Formula, Symmetry, System, Theory, Remark, Result
the gas-phase dissociative electron attachment e⁻ + AlCl2(NHMe) → AlCl(NHMe)⁻ + Cl, -, -, PBE0-D3(BJ)//ωB97X-D3(BJ), not checked against measurements, thermochemical threshold energy at 0 K 3.34 eV
a 2-atom Rh cluster on Cu(100), -, "lowest form found, unreacted with the surface", PBEsol, the same calculation in r2SCAN+rVV10 missed its lab check, binding energy per atom against isolated adatoms (positive if bound) 0.34 eV; energy to detach one atom as an isolated adatom 0.67 eV; energy per atom relative to the bulk metal 1.48 eV; binding energy per atom against free atoms (positive if bound) 5.20 eV
gaseous GeHF2⁺, -, "singlet, cation of: difluorogermyl radical", ωB97X-D3(BJ), -, harmonic wavenumber (mode 1 of 6 in ascending order) 244 cm-1; harmonic wavenumber (mode 2 of 6 in ascending order) 511 cm-1; harmonic wavenumber (mode 3 of 6 in ascending order) 638 cm-1; harmonic wavenumber (mode 4 of 6 in ascending order) 832 cm-1; harmonic wavenumber (mode 5 of 6 in ascending order) 875 cm-1; harmonic wavenumber (mode 6 of 6 in ascending order) 2282 cm-1
reaction Fe(NO)(g) → Fe(g) + NO(g), -, -, B2GP-PLYP-D3(BJ)//ωB97X-D3(BJ), not checked against measurements; a ground state's spin is unsure, bond dissociation energy at 0 K 0.63 eV
"unimolecular decomposition of the isolated, weakly bound AlCl2(AsH3)⁻ complex to AlCl(AsH3)⁻ and atomic Cl", -, -, ωB97M-V//ωB97X-D3(BJ), not checked against measurements, dissociation energy at 0 K 5.28 eV
gas-phase dissociation Ru(NMe2) → Ru + NMe2, -, -, ωB97M-V//ωB97X-D3(BJ), not checked against measurements; an atom's spin-orbit lowering may be too small, bond dissociation energy at 0 K 2.33 eV
gas-phase dissociation MgCl(NHtBu) → MgCl + NHtBu, -, -, PBE0-D3(BJ)//ωB97X-D3(BJ), not checked against measurements, bond dissociation energy at 0 K 3.09 eV
clean Rh(111), -, "O atom (bonded to C, and to Rh of the surface) of intact adsorbed HCOOH, θ = 1.01 nm⁻²", r2SCAN on r2SCAN+rVV10 geometries, "at best metastable, as a reacted form is lower", "Bader charge of O (ground state) -1.16 e; Bader charge of O (with the core hole, counting its charge) -0.73 e; adsorbate's gain of Bader electrons with the core hole (which overstates the charge transfer) 0.62"
amorphous In-Ga-Zn oxide (In:Ga:Zn = 10:1:1), -, "In atom (neighbours O at 2.11, 2.11, 2.11, 2.23, 2.26 and 2.30 Å; nearest metal Ga at 3.02 Å; 5.13 Å from the defect) at an O vacancy (charge +1; the missing O was bonded to 2 In and 1 Ga; nearest metals Ga at 2.0 Å, In at 2.3 Å, In at 2.7 Å, Zn at 3.6 Å and Ga at 3.8 Å)", r2SCAN, a learned potential made the glass; this form is never the stable one in HSE06, net s spin on the atom (in its PAW sphere) 0.002 electrons; net p spin on the atom (in its PAW sphere) 0.002 electrons; net d spin on the atom (in its PAW sphere) 0.001 electrons
cubic diamond (carbon), -, "substitutional Ti (TiC), charge state 0, 1×10²⁰ defects per cm³", r2SCAN + T-matrix and Boltzmann transport, this method missed its lab check, lattice thermal conductivity at 200 K 1040 W/(m K); lattice thermal conductivity at 400 K 444 W/(m K); lattice thermal conductivity at 600 K 377 W/(m K)
gaseous ZrMe4, -, name: tetramethylzirconium, ωB97M-V//ωB97X-D3(BJ), -, Zr 4d share of the extra electron's orbital in the relaxed anion 80 %; Zr 5s share of the extra electron's orbital in the relaxed anion 10 %; H 1s share of the extra electron's orbital in the relaxed anion 6 %; root-mean-square radius of the extra electron's orbital in the relaxed anion 1.8 Å
an isolated pair of neutral Ca and Cu atoms, -, "lowest electronic state found, relative to the separate atoms", scalar-relativistic LDA, not checked against measurements, interaction energy (0.5 Å apart) 1074.2 eV; interaction energy (0.6 Å apart) 558.5 eV; interaction energy (0.7 Å apart) 307.9 eV; interaction energy (0.8 Å apart) 181.5 eV; interaction energy (0.9 Å apart) 112.1 eV; interaction energy (1 Å apart) 70.44 eV
reaction Mo(CH2CHCH2)4(g) + (CH3)2NNH2(g) → Mo(s) + 11/3 CH3CHCH2(g) + CH3NCH2(g) + HCN(g), -, -, r2SCAN+rVV10//rev-vdW-DF2, "this method missed its lab check, putting depositions too far uphill", electronic reaction energy 0.10 eV; reaction free energy with each gas at 1 bar (200 °C) -3.67 eV; reaction free energy with each gas at 1 bar (300 °C) -4.39 eV; reaction free energy with each gas at 1 bar (400 °C) -5.10 eV
monoclinic P21/c HfO2 with 12.5% cation-site Sm doping and 3.12% of O sites vacant for charge compensation, -, "0 GPa, Hf28Sm4O62 quasirandom supercell, single configuration", LDA, not checked against measurements; 4f levels left out, calculated band gap (counting any defect levels) 3.70 eV
the gas-phase reaction AlH2I → AlH + HI, -, -, transition-state theory on ωB97M(2)//ωB97M-V with Lindemann falloff, the same calculation in ωB97M-V missed its lab check on main-group rates, "log10 of the rate constant in s⁻¹ (300 °C, in 100 Pa of N2) -12.7"
"calcium- and zirconium-codoped wurtzite AlN, with 25% and 25% of cation sites occupied, respectively", -, "no applied stress, one SQS realization with cell contents Al24Ca12Zr12N48, uniformly poled (one domain)", LDA, not checked against measurements, elastic constant C11 217 GPa; elastic constant C12 133 GPa; elastic constant C13 108 GPa; elastic constant C33 127 GPa; elastic constant C44 78 GPa
glassy InGaZnO4, -, "O atom (bonded to 3 In and 1 Ga; 3.47 Å from the defect) at interstitial H (charge +1; as a hydroxyl; nearest metals In at 2.5 Å, In at 2.7 Å, Ga at 2.7 Å, Ga at 2.9 Å and In at 3.1 Å)", r2SCAN, "not checked against measurements; a learned potential made the glass; without the cell's charged background, about 0.2 eV higher per unit of positive charge; with the core hole its sign may differ", initial-state O 1s binding-energy shift (relative to its element's mean in the defect-free film) 0.01 eV; initial-state O 1s binding-energy shift (relative to the same atom without the defect) 0.19 eV
GaP (gallium(III) phosphide), -, "Sb dopant on a Ga site (SbGa), neutral charge state", r2SCAN, its structure depends on the supercell's size, displacement of Sb from the lattice site 0.29 Å
the gas-phase dissociation Lu(OH) → Lu + OH, -, -, r2SCAN-D4//ωB97X-D3(BJ), not checked against measurements; an atom's spin-orbit lowering may be too small, bond dissociation energy at 0 K 5.82 eV
β-molybdenum disilicide, P6_222, "C in an interstitial position (C_i), using elemental reference phases for the atomic chemical potentials", r2SCAN with HSE06 band edges, an unsure finite-size correction; a lower state may be missing; not checked against measurements, formation energy with Fermi level in mid gap 4.89 eV; most stable charge with Fermi level in mid gap -2 e
LiRuGa2, Fm-3m, -, PBEsol, not checked against measurements, squared Drude plasma energy 44.1 eV²
antipolar o-Hf0.5Zr0.5O2 (Pbca) with 12.5% of cation sites occupied by Lu and 12.5% by Nb, -, "0 GPa, Hf12Zr12Lu4Nb4O64 quasirandom supercell, single configuration", LDA, not checked against measurements, energy relative to the polar Pca21 phase -15.3 meV per formula unit
CH2CHCHCH2O* → CH2CHCHCHO* + H* on Ir(211), -, -, rev-vdW-DF2, this method missed its lab check, activation barrier from the adsorbed reactant 0.69 eV
OH-terminated amorphous Al2O3 (7.2 OH nm⁻²), -, "reaction O-H* + Mo(NtBu)2(NMe2)2 → O-Mo(NtBu)2(NMe2)* + HNMe2 (Mo(NtBu)2(NMe2)2 = bis(tert-butylimido)bis(dimethylamido)molybdenum) at a full inhibitor layer of ethanol (bound by EtOH + OH* → C2H5O* + H2O; 5.4 per nm²), 1.11 nm² periodic slab model", r2SCAN+rVV10, "not checked against measurements; a surface atom is drawn up, over an unknown barrier; one patch of a glass that a learned potential made; the slab has a lower form", reaction energy (from the separated reactants to the adsorbed products) 1.08 eV